Calculated properties

Experiment gives Fe2O5Sr2 (Ima2) a formation enthalpy of -509.6 kcal/mol (298 K). Calculations on Fe2O5Sr2 [I4/mmm] with r2SCAN+rVV10 yield a formation enthalpy of -2.2 eV atom⁻¹.
Calculations on AgCu2K3O6 [P-1] with r2SCAN+rVV10 yield a modulus of rigidity (G) of 30 GPa and a Young's modulus E of 78 GPa.
With PBEsol+DMFT at 600 K, we obtain for MgMnVTe3 [P-6m2] a share of the density of states projected onto magnetic ions at the poorer edge of that gap of 43 %.
Calculations on FeO4Ra2 [I4/mmm] with r2SCAN yield a relative mass loss Δm/m_0 for the first O2 release step of 1.4 %.
With r2SCAN+U, we obtain for F6Fe2Na [P321] (remark: the magnetic order is undecided) a magnetic moment per atom of 0.1 μB/atom.
Calculations on BeF3Na [P213] with r2SCAN yield a ρ of 2.35 g/cc, a decomposition energy (negative if stable) of 112 meV per atom and a cohesive energy of the solid of 4.72 eV atom⁻¹.
With r2SCAN+U, we obtain for VO(OH) [Pnma] a formation enthalpy of -2.0 eV atom⁻¹.
With r2SCAN, we obtain for BPt3 [Imma] a modulus of rigidity (G) of 37 GPa and a Young's modulus E of 103 GPa.
With r2SCAN, we obtain for CCaSm3 [Pm-3m] (remark: 4f moments left out) a maximum local magnetic moment of 0.13 Bohr magnetons, a saturation magnetisation μ_0M_s of 0.08 T and a magnitude of the spin polarisation of the Fermi-level density of states of 43 %.
Calculations on ClF2V [Cc] with r2SCAN+U yield a ρ of 3.17 g/cc.
With r2SCAN, we obtain for Sc2SiTi [I-4] a maximum local magnetic moment of 1.18 Bohr magnetons, a saturation magnetisation μ_0M_s of 0.00 T, a magnitude of the spin polarisation of the Fermi-level density of states of 0.0 % and an energy change from FM to the most stable non-FM ordering of -132 meV per magnetic atom.
With r2SCAN+U, we obtain for O6RbV3 [P-1] (remark: the magnetic order is undecided) a maximum local magnetic moment of 1.37 Bohr magnetons, a saturation magnetisation μ_0M_s of 0.31 T and an energy change from FM to the most stable non-FM ordering of 0.0 meV per magnetic atom.